Compound, Space group, Theory, Average volume per atom [A^3/atom]
Hf3S5Te, P3m1, rev-vdW-DF2, 23